{"compound": "diamond cubic silicon", "system": "fluorine–platinum complex (F(i)–Pt(Si)), most stable geometry for each charge state", "method": "DD-r2SCAN", "lowest principal value of the elastic dipole (positive if it expands the crystal) (charge +1, Fermi level at the valence band top) [eV]": -1.3, "middle principal value of the elastic dipole (positive if it expands the crystal) (charge +1, Fermi level at the valence band top) [eV]": -1.3, "highest principal value of the elastic dipole (positive if it expands the crystal) (charge +1, Fermi level at the valence band top) [eV]": 15.5}
{"compound": "zinc-blende indium phosphide", "system": "vacancy–silicon complex (V(P)–Si(In)), most stable geometry for each charge state", "method": "DD-r2SCAN", "lowest principal value of the elastic dipole (positive if it expands the crystal) (charge +1, Fermi level at the valence band top) [eV]": -17.5, "middle principal value of the elastic dipole (positive if it expands the crystal) (charge +1, Fermi level at the valence band top) [eV]": -10.8, "highest principal value of the elastic dipole (positive if it expands the crystal) (charge +1, Fermi level at the valence band top) [eV]": -1.0}
{"compound": "α-Al2O3", "space_group": "R-3c", "system": "Cl on O's site next to Ga on Al's site, in its lowest form at each charge", "method": "DFT (r2SCAN)", "remark": "the supercell may bias an open shell's anisotropy; not checked against measurements", "lowest principal value of the elastic dipole (positive if it expands the crystal) (charge +2, Fermi level at the valence band top) [eV]": 17.1, "middle principal value of the elastic dipole (positive if it expands the crystal) (charge +2, Fermi level at the valence band top) [eV]": 21.7, "highest principal value of the elastic dipole (positive if it expands the crystal) (charge +2, Fermi level at the valence band top) [eV]": 39.4}
{"compound": "monoclinic HfO2", "space_group": "P21/c", "system": "C on O's site next to Ca on Hf's site, in its lowest form at each charge", "method": "hybrid DFT (HSE06)", "remark": "the supercell may bias an open shell's anisotropy; not checked against measurements", "lowest principal value of the elastic dipole (positive if it expands the crystal) (charge -1, Fermi level at the valence band top) [eV]": 5.7, "middle principal value of the elastic dipole (positive if it expands the crystal) (charge -1, Fermi level at the valence band top) [eV]": 14.8, "highest principal value of the elastic dipole (positive if it expands the crystal) (charge -1, Fermi level at the valence band top) [eV]": 23.2}
{"compound": "cubic calcium fluoride", "system": "cobalt interstitial, ground-state configuration along the migration path", "method": "DFT (r2SCAN)", "remark": "the supercell may bias an open shell's anisotropy; not checked against measurements", "lowest principal value of the elastic dipole (positive if it expands the crystal) (charge +1, Fermi level at the valence band top) [eV]": 3.6, "middle principal value of the elastic dipole (positive if it expands the crystal) (charge +1, Fermi level at the valence band top) [eV]": 3.6, "highest principal value of the elastic dipole (positive if it expands the crystal) (charge +1, Fermi level at the valence band top) [eV]": 9.0}
{"compound": "wurtzite beryllium oxide", "space_group": "P63mc, #186", "system": "nickel interstitial, ground-state configuration along the migration path", "method": "DFT (PBEsol)", "remark": "a rival form or path lies close; not checked against measurements", "lowest principal value of the elastic dipole (positive if it expands the crystal) (charge 0) [eV]": 18.1, "middle principal value of the elastic dipole (positive if it expands the crystal) (charge 0) [eV]": 24.3, "highest principal value of the elastic dipole (positive if it expands the crystal) (charge 0) [eV]": 26.5}
{"compound": "MgO (magnesium oxide)", "space_group": "Fm-3m, #225", "system": "sodium–lithium complex (Na(Mg)–Li(Mg)), most stable geometry for each charge state", "method": "HSEsol", "remark": "the supercell may bias an open shell's anisotropy; not checked against measurements", "lowest principal value of the elastic dipole (positive if it expands the crystal) (charge 0) [eV]": 2.3, "middle principal value of the elastic dipole (positive if it expands the crystal) (charge 0) [eV]": 5.6, "highest principal value of the elastic dipole (positive if it expands the crystal) (charge 0) [eV]": 10.7}
{"compound": "wurtzite aluminum nitride", "space_group": "P63mc, #186", "system": "sulfur–beryllium complex (S(N)–Be(Al)), most stable geometry for each charge state", "method": "hybrid DFT (HSE06)", "remark": "not checked against measurements", "lowest principal value of the elastic dipole (positive if it expands the crystal) (charge 0) [eV]": 7.8, "middle principal value of the elastic dipole (positive if it expands the crystal) (charge 0) [eV]": 7.8, "highest principal value of the elastic dipole (positive if it expands the crystal) (charge 0) [eV]": 11.0}